Simulation summary

1. 3C-SiC (F-43m) containing 3.0×10²¹ cm⁻³ of substitutional Bi_C (6.25% of the C sublattice), periodic neutral impurities, r2SCAN lattice of the undoped host, spin-orbit coupling neglected: TASK on r²SCAN geometries (remark: not checked against measurements) scattering potential of the dopant for conduction electrons (product of cell volume and r.m.s. matrix element, wave vector change 1.44 Å⁻¹, 0.00 eV from the band edge) 190 eV Å³
2. β-Ga2O3 (C2/m) with Sc on 8.33% of the Ga sites (3.2×10²¹ cm⁻³), periodic array of neutral dopants, site beside 6 O, at the undoped r2SCAN lattice, no spin-orbit coupling: LAK on r²SCAN geometries (remark: not checked against measurements) scattering potential of the dopant for conduction electrons (product of cell volume and r.m.s. matrix element, wave vector change 0.87 Å⁻¹, 1.74 eV from the band edge) 24 eV Å³
3. C2/m β-Ga$_2$O$_3$ with 1.67% F substitution on the O sublattice (9.5×10²⁰ dopants/cm³), ordered neutral dopants, 3 Ga neighbors (1 tetrahedral), undoped-host lattice (r2SCAN), site sym. m, w/o SOC: HSE06 on r²SCAN geometries (remark: not checked against measurements; another form is close in energy, and other methods may prefer it) scattering potential of the dopant for conduction electrons (product of cell volume and r.m.s. matrix element, wave vector change 0.67 Å⁻¹, 1.19 eV from the band edge) 59 eV Å³
4. SiGe (F-43m) with C replacing 3.7% of the Si atoms (8.7×10²⁰ cm⁻³), long-range-ordered alloy, regularly spaced neutral dopants, constrained to the pristine r2SCAN cell, no SO coupling: TASK on r²SCAN geometries (remark: not checked against measurements) scattering potential of the dopant for conduction electrons (product of cell volume and r.m.s. matrix element, wave vector change 1.07 Å⁻¹, 0.12 eV from the band edge) 28 eV Å³
5. β-Ga2O3 (C2/m) with La on 4.17% of the Ga sites (1.6×10²¹ cm⁻³), periodic array of neutral dopants, site beside 6 O, at the undoped r2SCAN lattice, site symmetry m, no spin-orbit coupling: LAK on r²SCAN geometries (remark: not checked against measurements) scattering potential of the dopant for conduction electrons (product of cell volume and r.m.s. matrix element, wave vector change 0.67 Å⁻¹, 1.21 eV from the band edge) 44 eV Å³
6. InGaZnO4 (R3m) with Lu on 25% of the Zn sites (3.1×10²¹ cm⁻³), crystal with Ga and Zn in separate layers, periodic array of neutral dopants, at the undoped r2SCAN lattice, no spin-orbit coupling: r2SCAN meta-GGA (remark: not checked against measurements) scattering potential of the dopant for conduction electrons (product of cell volume and r.m.s. matrix element, wave vector change 1.12 Å⁻¹, 2.69 eV from the band edge) 22 eV Å³
7. InGaZnO4 (R3m) with Al on 11.1% of the In sites (1.4×10²¹ cm⁻³), crystal with Ga and Zn in separate layers, periodic array of neutral dopants, at the undoped r2SCAN lattice, no spin-orbit coupling: r2SCAN meta-GGA (remark: not checked against measurements) scattering potential of the dopant for conduction electrons (product of cell volume and r.m.s. matrix element, wave vector change 0.73 Å⁻¹, 1.51 eV from the band edge) 47 eV Å³
8. P-4m2 phase of Si$_3$Ge in which carbon substitutes for 12.5% of the germanium atoms (1.5×10²¹ dopants per cm³), long-range-ordered alloy, regularly spaced neutral dopants, constrained to the pristine r2SCAN cell, no SO coupling: HSE06 on r²SCAN geometries (remark: not checked against measurements) scattering potential of the dopant for conduction electrons (product of cell volume and r.m.s. matrix element, wave vector change 1.14 Å⁻¹, 0.20 eV from the band edge) 11 eV Å³
9. SiGe (F-43m) with C replacing 0.926% of the Ge atoms (2.2×10²⁰ cm⁻³), long-range-ordered alloy, regularly spaced neutral dopants, constrained to the pristine r2SCAN cell, no SO coupling: r2SCAN meta-GGA (remark: not checked against measurements) scattering potential of the dopant for conduction electrons (product of cell volume and r.m.s. matrix element, wave vector change 0.38 Å⁻¹, 0.00 eV from the band edge) 75 eV Å³
10. β-Ga2O3 (C2/m) with Cl on 2.78% of the O sites (1.6×10²¹ cm⁻³), periodic array of neutral dopants, site beside 3 Ga (1 of them tetrahedral), at the undoped r2SCAN lattice, site symmetry m, no spin-orbit coupling: LAK on r²SCAN geometries (remark: not checked against measurements) scattering potential of the dopant for conduction electrons (product of cell volume and r.m.s. matrix element, wave vector change 0.67 Å⁻¹, 1.21 eV from the band edge) 27 eV Å³
11. InGaZnO4 (R3m) with Se on 2.78% of the O sites (1.4×10²¹ cm⁻³), crystal with Ga and Zn in separate layers, periodic array of neutral dopants, site beside 1 Ga and 3 Zn, at the undoped r2SCAN lattice, site symmetry m, no spin-orbit coupling: HSE06 on r²SCAN geometries (remark: not checked against measurements; another form is close in energy, and other methods may prefer it) scattering potential of the dopant for conduction electrons (product of cell volume and r.m.s. matrix element, wave vector change 0.73 Å⁻¹, 1.51 eV from the band edge) 15 eV Å³
12. Ti-doped InGaZnO$_4$ (R3m, 25% of Zn sites substituted, 3.1×10²¹ cm⁻³), layered Ga/Zn ordering, periodically repeated neutral impurities, r2SCAN lattice of the pure host crystal, spin-orbit coupling not included: TASK on r²SCAN geometries (remark: not checked against measurements; dopant states pin the Fermi level, so the carrier count is an estimate) scattering potential of the dopant for conduction electrons (product of cell volume and r.m.s. matrix element, wave vector change 1.12 Å⁻¹, 2.69 eV from the band edge) 12 eV Å³
13. Zr-doped InGaZnO$_4$ (R3m, 4% of Ga sites, 4.9×10²⁰ cm⁻³), layered Ga/Zn ordering, periodically repeated neutral impurities, r2SCAN lattice of the pure host crystal, spin-orbit coupling not included: r2SCAN meta-GGA (remark: not checked against measurements) scattering potential of the dopant for conduction electrons (product of cell volume and r.m.s. matrix element, wave vector change 0.50 Å⁻¹, 0.80 eV from the band edge) 19 eV Å³
14. C2/m β-Ga$_2$O$_3$ with 1.67% Zr substitution on the Ga sublattice (6.3×10²⁰ dopants/cm³), ordered array of neutral impurities, 6 nearest-neighbor O, pure host's r2SCAN lattice, spin-orbit coupling neglected: LAK on r²SCAN geometries (remark: not checked against measurements) scattering potential of the dopant for conduction electrons (product of cell volume and r.m.s. matrix element, wave vector change 0.56 Å⁻¹, 0.92 eV from the band edge) 14 eV Å³
15. 3C-SiC (F-43m) containing 1.8×10²¹ cm⁻³ of substitutional Te_Si (3.7% of the Si sublattice), periodic dopant array, charge state q = 0, cell fixed to the undoped r2SCAN lattice, local symmetry -43m, no SOC: r2SCAN meta-GGA (remark: not checked against measurements; another form is close in energy, and other methods may prefer it) scattering potential of the dopant for conduction electrons (product of cell volume and r.m.s. matrix element, wave vector change 0.96 Å⁻¹, 0.89 eV from the band edge) 3 eV Å³
16. Si$_3$Ge (P-4m2) doped with antimony to 2.5×10²⁰ cm⁻³ (2.08% of the germanium sites), long-range-ordered alloy, regularly spaced neutral dopants, constrained to the pristine r2SCAN cell, no SO coupling: r2SCAN meta-GGA (remark: not checked against measurements) scattering potential of the dopant for conduction electrons (product of cell volume and r.m.s. matrix element, wave vector change 0.38 Å⁻¹, 0.18 eV from the band edge) 13 eV Å³